Computed values

crystal & space group & theory & electron effective mass [electron masses] \\
\hline
rhombohedral ordered Sn$_{0.5}$Ge$_{0.5}$S & R3m, no. 160 & DFT (PBE) & 0.22 \\